First-principles data

We ran rev-vdW-DF2 on Zr-doped stepped Mo(321) (one dopant atom on the Mo site 2.3 Å below the surface) (remark: run without spin, though it may be magnetic) and found that its height of Zr above the clean surface's top atoms is -2.31 Å, its displacement of Zr from the lattice site is 0.02 Å, its distance from Zr to the nearest Mo is 2.68 Å, its Bader charge of Zr is 1.08 e and its largest displacement of a host atom is 0.21 Å.